First-principles data

When YInS3 (Cmc2_1) is calculated with HSE06+D3, the computed least direct gap is 2.83 eV, the density is 4.02 g/cm³ and the energy above competing phases is 82 meV/atom.
We ran phonons at Γ and the response to a field (r²SCAN) on Cu2GaAlTe4 (I-4) (temperature: 900, bands: hse06, carriers: electrons, doping: 19) and found that its static permittivity, as AMSET was given it is 11.8 and its polar phonon's effective energy is 28 meV.
When Zr2Fe3Ge (P6_3/mmc) is calculated with r²SCAN, the width of the hyperbolic range of photon energy is 0.00 eV, the chroma C* is 4, the lightness L* is 80, the redness a* is 2, the yellowness b* is 3 and the least plasma energy over polarisations is 2.41 eV.
We ran Eliashberg theory (on r²SCAN's linear response, with PBEsol's spin-orbit correction) on Pt8Au (Immm) and found that its product of λ and the phonons' mean square energy is 63.1 meV² and its logarithmic mean energy of the phonons that couple in r2SCAN, with any correction for spin-orbit coupling is 10.5 meV.
When Ca(VO)2(PO4)2 (Fdd2) (temperature: 600) is calculated with Boltzmann equation in the hybrid HSE06, the mean width of the phonons, as a share of their frequency, at 600 K by the Boltzmann equation in HSE06 is 5.20 % and the share of the lattice thermal conductivity that is tunnelling between modes at 600 K by the Boltzmann equation in HSE06 is 41.61 %.
When CaPdIn4 (Cmcm) is calculated with r²SCAN, the magnetic moment is 0.00 μB/atom.
We ran the Boltzmann equation for a metal (r²SCAN, scaled by Ziman's formula, with PBEsol's spin-orbit correction) on Sc5Sb4S (I4/m) (spin-orbit: if heavy) and found that its phonon-limited resistivity at 77 K by Ziman's formula in r2SCAN, with any correction for spin-orbit coupling is 5.99 μΩ cm.
We ran r²SCAN on BaLuCuFeO5 (P4mm) and found that its bulk modulus is 123 GPa.